Simulation summary

With r²SCAN, we obtain for Pt5GaP [P4/mmm] (at the lattice parameters of Pt5SnP) (remark: without LO-TO splitting) a maximum zone-center phonon frequency (no LO-TO splitting) of 312 1/cm. Calculations on YPt2Ge2 [I4/mmm] with PET-OMAD-S (machine-learned potential) (remark: without LO-TO splitting) yield a maximum zone-center phonon frequency (no LO-TO splitting) of 280 1/cm. Calculations on Ta2Pt3 [I4/mmm] with PET-OMat-S (machine-learned potential) (remark: without LO-TO splitting) yield a maximum zone-center phonon frequency (no LO-TO splitting) of 173 1/cm. Calculations on YScCu2O2Te2 [P4mm] with SevenNet-0+D3(BJ) (machine-learned potential) (remark: without LO-TO splitting) yield a maximum zone-center phonon frequency (no LO-TO splitting) of 458 1/cm. With SevenNet-0 (machine-learned potential), we obtain for WVN [C2/m] (remark: without LO-TO splitting) a maximum zone-center phonon frequency (no LO-TO splitting) of 641 1/cm. Calculations on HfTaNbAl9 [Fmm2] with MACE-MPA-0 (machine-learned potential) (remark: without LO-TO splitting) yield a maximum zone-center phonon frequency (no LO-TO splitting) of 375 1/cm. With PBEsol, we obtain for Ba2Au3Ga [Pmm2] (remark: without LO-TO splitting) a maximum zone-center phonon frequency (no LO-TO splitting) of 180 1/cm. Calculations on CuSeO3 (copper selenite) [P-1] (at p = 2 GPa) with CHGNet 0.3.0+D3(BJ) (machine-learned potential) (remark: not the ground state; without LO-TO splitting) yield a maximum zone-center phonon frequency (no LO-TO splitting) of 748 1/cm. Experiment gives HfS3 (P21/m) a highest zone-centre phonon of 525 cm⁻¹ (ZrSe3 type, Bu mode, S-S pair stretch, infrared transmission). Calculations on HfS3 [P21/m] with LDA (remark: without LO-TO splitting) yield a maximum zone-center phonon frequency (no LO-TO splitting) of 489 1/cm. With PET-MAD-S 1.6 (machine-learned potential), we obtain for CdPbN2 [I-42d] (remark: without LO-TO splitting) a maximum zone-center phonon frequency (no LO-TO splitting) of 512 1/cm. Calculations on Mn2NiPt9 [P-3m1] ((0001) in-plane biaxial strain of +2.4%) with PET-OMat-S (machine-learned potential) (remark: without LO-TO splitting) yield a maximum zone-center phonon frequency (no LO-TO splitting) of 207 1/cm. With HSE06, we obtain for NbTiMo2 [F-43m] (remark: without LO-TO splitting) a maximum zone-center phonon frequency (no LO-TO splitting) of 277 1/cm.